First-principles data

| Compound | Symmetry | System | Theory | Remark | Result |
|---|---|---|---|---|---|
| Ba2ScO3 | Immm, orthorhombic | - | HSE06 hybrid DFT | without LO-TO splitting | top zone-centre optical mode 464 cm⁻¹ |
| SiSe2F5 | C2/m | - | HSE06+D3(BJ) | - | calculated bandgap 0.00 eV |
| InAl2P3 | P3m1, trigonal | - | SCAN | - | calculated bandgap 1.57 eV |
| GaAl6P4As3 | R3m | - | SCAN | - | calculated bandgap 1.68 eV |
| Zr8Co2NiPd | P422, tetragonal | - | HSE06 hybrid DFT | - | E_f -0.20 eV per atom |
| TiAl3-type TaNi3 | - | (001)-plane biaxial strain: -3.6%, cell clamped out of plane | BEEF-vdW | - | lowest Γ-point phonon frequency excluding acoustic modes (imaginary reported as negative) 166.6 cm⁻¹ |
| Ga2Al2P3Bi | P3m1 | - | DFT (PBEsol) | - | B0 69 GPa |
| SrAl2C2 | P-3m1, trigonal | - | DFT (PBEsol) | - | average volume per atom 13.9 Å3/atom |
| Ni2P | Fm-3m | - | r2SCAN meta-GGA | without LO-TO splitting | top zone-centre optical mode 366 cm⁻¹ |
| CdZnHg2STe3 | Amm2, orthorhombic | under biaxial strain of -1.6% in the (001) plane | B3PW91 | - | calculated bandgap 0.99 eV |
| ordered ZnS0.75Te0.25 | R3m, rhombohedral | - | DFT (PBEsol) | - | lowest Γ-point phonon frequency excluding acoustic modes (imaginary reported as negative) 39.26 cm⁻¹ |
| GaAl2Sb3 | Pmn2_1, orthorhombic | - | r2SCAN meta-GGA | - | lowest Γ-point phonon frequency excluding acoustic modes (imaginary reported as negative) 47.32 cm⁻¹; direction-averaged lattice contribution to the thermal conductivity at 300 K 38.36 W/m-K; direction-averaged lattice contribution to the thermal conductivity at 300 K with every element isotopically pure 39.16 W/m-K |
| Zn2Al2O5 | Ima2, orthorhombic | - | HSE06 hybrid DFT | - | calculated direct gap Eg,dir 3.952 eV |
| HgZn2SeTe2 | P2, monoclinic | - | r2SCAN meta-GGA | - | lattice constant a 4.172 angstrom; lattice constant c 4.336 angstrom; volumetric mass density 7.094 g/cm^3; average distance from each atom to its closest neighbor 2.629 angstrom; average distance between Hg and its 4 nearest neighbours 2.797 angstrom |
| In3GaAlSb5 | R3m, rhombohedral | +1.5% shear, axes [0001] and [1-100] | r2SCAN meta-GGA | - | lowest Γ-point phonon frequency excluding acoustic modes (imaginary reported as negative) 28.14 cm⁻¹ |
| Rb2AuBr3Cl | Amm2, orthorhombic | - | r2SCAN meta-GGA | without LO-TO splitting | top zone-centre optical mode 232 cm⁻¹ |